## FeB-type LaSi (space group Pnma), Al substituting for Si, 1 in 16
GGA-PBEsol results
near-Fermi-level density of states (DOS, window half-width ≈ 0.4 eV): 0.828 states/eV per atom

## HfMoCN (space group P3, No. 143)
GGA-PBEsol results
near-Fermi-level density of states (DOS, window half-width ≈ 0.4 eV): 0.313 states/eV per atom

## HfTa2Nb3N6 (space group Pm, No. 6), Pb-for-Nb substitution (site 1 of 3), 1 of 6 replaced
LAK results
near-Fermi-level density of states (DOS, window half-width ≈ 0.4 eV): 0.273 states/eV per atom

## Cu3PdN (space group Pm-3m)
GGA-PBE results
near-Fermi-level density of states (DOS, window half-width ≈ 0.4 eV): 0.139 states/eV per atom

## TaNb2C3 (space group P-3m1, No. 164), W-for-Nb substitution, 1 of 8 replaced
GGA-PBEsol results
near-Fermi-level density of states (DOS, window half-width ≈ 0.4 eV): 0.338 states/eV per atom

## Si4Ge3C (space group P-43m, No. 215), neutral C-on-Si antisite defect, 32-atom simulation cell
optB88-vdW results
near-Fermi-level density of states (DOS, window half-width ≈ 0.4 eV): 0.119 states/eV per atom

## HfTi2N3 (space group P-3m1, No. 164), O-for-N substitution (site 1 of 4), 16.7% O doping
PW91 results
near-Fermi-level density of states (DOS, window half-width ≈ 0.4 eV): 0.412 states/eV per atom

## CaCoAuAl9 (space group P-6m2, No. 187), Si-for-Al substitution (10-fold site), 1 of 18 replaced
GGA-PBE results
near-Fermi-level density of states (DOS, window half-width ≈ 0.4 eV): 0.382 states/eV per atom

## Ti4GeSi7 (space group C2, No. 5), neutral Ge-on-Si antisite defect (site 4 of 5), 24-atom simulation cell
GGA-PBEsol results
near-Fermi-level density of states (DOS, window half-width ≈ 0.4 eV): 0.367 states/eV per atom

## TaWO4 (space group Cmmm, No. 65), N-for-O substitution (next to 1 Ta and 2 W), 25% N doping
revPBE results
remark: doubtful: the cell's symmetry or starting geometry may have kept it from a lower structure
near-Fermi-level density of states (DOS, window half-width ≈ 0.4 eV): 0.540 states/eV per atom

## MoSi4C5 (space group P3m1)
revTPSS results
near-Fermi-level density of states (DOS, window half-width ≈ 0.4 eV): 0.233 states/eV per atom

## Hf5NbC6 (space group C2/m)
r²SCAN results
near-Fermi-level density of states (DOS, window half-width ≈ 0.4 eV): 0.165 states/eV per atom